## Ca$_2$Pt$_2$Ga intermetallic in Immm, #71, on the lattice of Ca2Pt2Sn
DFT (PBEsol) results
electrical resistivity at 300 K: 17 μΩ·cm

## RbK5P2 in P3m1, +0.75% biaxial strain in the (0001) plane
r2SCAN meta-GGA results
calculated minimum vertical band gap: 0.642 eV

## L12 Pt3Ag in Pm-3m, +2% uniaxial strain along [110]
EAM (force field) results
strain energy per atom: 3.178 meV per atom
uniaxial stress σ (positive in tension): 3.189 GPa

## ZrV$_2$N$_3$ (zirconium vanadium nitride) in P4/nmm, #129, on the lattice of ZrTi2N3
mBEEF results
DOS within ~0.4 eV of E$_F$: 0.737 states/eV per atom

## RuPdSi (ruthenium palladium silicide) in F-43m, #216
r2SCAN meta-GGA results
remark: without LO-TO splitting
highest-frequency Γ mode without LO–TO splitting: 366 cm⁻¹

## Ba2AgSb in Fm-3m, on the lattice of Ca2AgSb
sX-LDA results
remark: doubtful: the gap is so narrow that the bands may be crossed or inverted
calculated E$_g$: 0.0 eV

## Ru$_2$Al$_3$ intermetallic in I4/mmm, #139, +2.25% shear strain between [100] and [001]
PET-MAD-S 1.6 (machine-learned potential) results
remark: without LO-TO splitting
highest-frequency Γ mode without LO–TO splitting: 411 cm⁻¹

## Al2BP2As in I-4m2
DFT-LDA results
effective mass of electrons: 0.31 m_e